compound; space group; system; theory; remark; result
HfZrO4; Pc; C on O's site next to a vacancy of O, polar orthorhombic phase, Hf and Zr in alternate (001) planes, charge +3, spin 1/2, on the O site with 1 Hf and 2 Zr at a mean 2.11 Å and the O site with 2 Hf and 1 Zr at a mean 2.11 Å, about C1 symmetry, nucleus: O with 2 Hf at 2.08 to 2.22 Å and 2 Zr at 2.14 to 2.25 Å, 4.23 Å from the atom with the most spin; DD-PBE0 on HSE06 geometries; -; "isotropic ¹⁷O hyperfine coupling a -8.28 MHz; axial ¹⁷O hyperfine coupling b (A∥ = a + 2b) -3.32 MHz; quadrupole coupling eQVzz/h of ¹⁷O -1.40 MHz; net spin on the atom (in its Voronoi cell) 0.019 electrons"
ferroelectric orthorhombic hafnium oxide; -; oxygen–hafnium divacancy (V_O–V_Hf), charge -1, spin 1/2, on the O site with 3 Hf at a mean 2.10 Å, about C1 symmetry, nucleus: O with 3 Hf at 2.08 to 2.71 Å and 1 O at 2.22 Å, with the most spin; r²SCAN on HSE06 geometries; "this charge is never the stable one; the electron may be partly the host's own; in a test radical the isotropic part was over 25% off the all-electron value"; "isotropic ¹⁷O hyperfine coupling a -81.4 MHz; axial ¹⁷O hyperfine coupling b (A∥ = a + 2b) -102 MHz"
rutile titanium dioxide; No. 136; O vacancy (V_O), charge 0, spin 1, about C1 symmetry, nucleus: O with 3 Ti at 1.75 to 2.03 Å, 5.78 Å from the atom with the most spin; r²SCAN on HSE06 geometries; in a test radical the isotropic part was over 25% off the all-electron value; "isotropic ¹⁷O hyperfine coupling a 1.87 MHz; axial ¹⁷O hyperfine coupling b (A∥ = a + 2b) -0.85 MHz"
α-alumina; No. 167; oxygen divacancy (V_O–V_O), charge +1, spin 1/2, about Ci symmetry, nucleus: O with 4 Al at 1.84 to 1.98 Å, 1.84 Å from the atom with the most spin, mean of 2 alike; DD-PBE0 on HSE06 geometries; -; "isotropic ¹⁷O hyperfine coupling a -8.73 MHz; axial ¹⁷O hyperfine coupling b (A∥ = a + 2b) -2.03 MHz; quadrupole coupling eQVzz/h of ¹⁷O 2.15 MHz; net spin on the atom (in its Voronoi cell) 0.015 electrons"
bixbyite indium oxide; No. 206; N interstitial (N_i), charge +1, spin 1, about C1 symmetry, nucleus: O with 1 N at 1.25 Å and 2 In at 2.19 to 2.36 Å, part of the defect, 1.25 Å from the atom with the most spin; DD-PBE0 on HSE06 geometries; -; "isotropic ¹⁷O hyperfine coupling a -27.2 MHz; axial ¹⁷O hyperfine coupling b (A∥ = a + 2b) 28.9 MHz; quadrupole coupling eQVzz/h of ¹⁷O -7.04 MHz; net spin on the atom (in its Voronoi cell) 0.619 electrons"
quartz (silica); No. 154; vacancy–C defect pair (V_Si–C_Si), charge -3, spin 1/2, about C1 symmetry, nucleus: O with 2 Si at 1.59 to 1.64 Å, 4.84 Å from the atom with the most spin; PBEsol on HSE06 geometries; HSE06, which gave the structure, may spread the hole too far; "isotropic ¹⁷O hyperfine coupling a -18.7 MHz; axial ¹⁷O hyperfine coupling b (A∥ = a + 2b) -3.58 MHz; quadrupole coupling eQVzz/h of ¹⁷O -5.21 MHz; net spin on the atom (in its Voronoi cell) 0.022 electrons"
hafnium silicate; No. 141; Si on the Hf site (Si_Hf), charge +2, spin 1, about C1 symmetry, nucleus: O with 1 Si at 1.67 Å and 1 Hf at 2.15 Å, 2.85 Å from the atom with the most spin; PBEsol on HSE06 geometries; a lower, rearranged state exists; "isotropic ¹⁷O hyperfine coupling a -12.1 MHz; axial ¹⁷O hyperfine coupling b (A∥ = a + 2b) -36.6 MHz; quadrupole coupling eQVzz/h of ¹⁷O -6.78 MHz; net spin on the atom (in its Voronoi cell) 0.535 electrons"
β-silicon nitride; No. 176; P–O defect pair (P_Si–O_N), charge -1, spin 1/2, on the N site with 3 Si at a mean 1.73 Å, about C1 symmetry, nucleus: O with 2 Si at 1.63 Å, part of the defect, 3.57 Å from the atom with the most spin; DD-PBE0 on HSE06 geometries; this charge is never the stable one; "isotropic ¹⁷O hyperfine coupling a -0.73 MHz; axial ¹⁷O hyperfine coupling b (A∥ = a + 2b) -0.20 MHz; quadrupole coupling eQVzz/h of ¹⁷O -5.71 MHz; net spin on the atom (in its Voronoi cell) 0.001 electrons"
zinc oxide; -; Mn substitutional on Zn (Mn_Zn), charge +2, spin 3/2, about Cs symmetry, nucleus: O with 1 Mn at 1.82 Å and 3 Zn at 2.04 to 2.12 Å, 1.82 Å from the atom with the most spin, mean of 2 alike; HSE06; -; "isotropic ¹⁷O hyperfine coupling a -12.0 MHz; axial ¹⁷O hyperfine coupling b (A∥ = a + 2b) -4.57 MHz; quadrupole coupling eQVzz/h of ¹⁷O -2.11 MHz; field-gradient asymmetry η 0.37; net spin on the atom (in its Voronoi cell) 0.061 electrons; net s spin on the atom (in its PAW sphere) 0.004 electrons"
IGZO; No. 10; In vacancy (V_In), Ga and Zn ordered in rows, charge 0, spin 1/2, on the In site with 6 O at a mean 2.19 Å, about C1 symmetry, nucleus: O with 2 Ga at 1.87 to 1.91 Å and 1 Zn at 2.00 Å, 2.76 Å from the atom with the most spin; PBEsol on HSE06 geometries; the state is in doubt; "isotropic ¹⁷O hyperfine coupling a -4.09 MHz; axial ¹⁷O hyperfine coupling b (A∥ = a + 2b) -4.73 MHz; quadrupole coupling eQVzz/h of ¹⁷O 4.85 MHz; net spin on the atom (in its Voronoi cell) 0.027 electrons"
monoclinic zirconia; No. 14; Ge substitutional on Zr (Ge_Zr), charge +1, spin 1/2, about C1 symmetry, nucleus: O with 1 Ge at 1.92 Å and 3 Zr at 2.26 to 2.79 Å, 2.47 Å from the atom with the most spin; r²SCAN on HSE06 geometries; in a test radical the isotropic part was over 25% off the all-electron value; "isotropic ¹⁷O hyperfine coupling a -20.4 MHz; axial ¹⁷O hyperfine coupling b (A∥ = a + 2b) -19.1 MHz"
β-gallium oxide; No. 12; N substitutional on O (N_O), charge 0, spin 1/2, on the O site with 3 Ga at a mean 1.87 Å, about Cs symmetry, nucleus: O with 3 Ga at 1.84 to 1.95 Å, 2.95 Å from the atom with the most spin; PBEsol on HSE06 geometries; -; "isotropic ¹⁷O hyperfine coupling a -2.84 MHz; axial ¹⁷O hyperfine coupling b (A∥ = a + 2b) -6.26 MHz; quadrupole coupling eQVzz/h of ¹⁷O 5.98 MHz; net spin on the atom (in its Voronoi cell) 0.037 electrons"